First-principles data

Ti4SnPN2 (No. 187) was studied in r2SCAN, where its density of states N(E) averaged over approximately E_F ± 0.4 eV equals 0.520 states/eV per atom. Within HSE06, FeNi2GeO6 (No. 146) (remark: doubtful: the cells may differ in a second way, such as a distortion that only some of them made, so their differences needn't come from the stated change) is found to have a density of states N(E) averaged over approximately E_F ± 0.4 eV of 0.191 states/eV per atom. Within HSE06, the (100) surface of ZrPbO4 (I41md) (10.4 Å film) is found to have a γ_surf of 1.0 J m-2. An As substitutional on O (As_O) (site 1 of 6) in Zn2BiVO6 (No. 2) (1 in every 24 substituted) was studied in r2SCAN, where its net spin magnetization integrated over the cell equals 1 μB and its maximum local spin moment equals 0.341 μB. a (10-10)-oriented MgYPd surface (No. 189) (thickness t = 12.8 Å) was studied in HSE06 (remark: doubtful: it includes the strain energy of another functional's geometry), where its γ_surf equals 1.2 J m-2. a (100)-oriented Pb3Sn2SSe4 surface (No. 139) (thickness t = 4.2 Å) was studied in MACE-MPA-0 (machine-learned potential), where its γ_surf equals 0.1 J m-2. Within PBEsol, Mn2Fe4CoNi5 (No. 25) is found to have a heat of formation of 0.0 eV per atom. a (100)-oriented CuHfP2 surface (No. 129) (thickness t = 10.6 Å) was studied in r2SCAN, where its WF equals 4.7 eV. Within PET-OMat-S (machine-learned potential), Na2CrO4 (No. 121) (remark: without LO-TO splitting) is found to have a highest optical phonon frequency at Γ of 882 1/cm. a (10-10)-oriented BaPt3 surface (No. 166) (thickness t = 5.2 Å) was studied in LDA (remark: doubtful: it includes the strain energy of another functional's geometry), where its γ_surf equals 1.7 J m-2. A neutral As vacancy (site 3 of 4) in In2GaAs2Sb (Pmm2) (24-atom cell, from the pure elements) was studied in r2SCAN, where its defect formation enthalpy ΔH_f equals 2.7 eV. Within r2SCAN, a (11-20)-oriented SrZn2P2 surface (No. 164) (thickness t = 8.1 Å) is found to have an electron affinity χ of 2.4 eV. Within HSE06, a (110)-oriented Rb3TaSe2Po2 surface (No. 42) (thickness t = 12.7 Å) is found to have a theoretical E_gap of 2.3 eV. Within HSE06, a (010)-oriented Ag2CuZn3 surface (No. 65) (thickness t = 6.3 Å) is found to have a theoretical E_gap of 0.0 eV. Within HSE06, TaPt5 (No. 12) is found to have a theoretical E_gap of 0.0 eV. a (110)-oriented BaPdO3 surface (No. 12) (thickness t = 9.7 Å) was studied in HSE06, where its electron affinity χ equals 1.7 eV.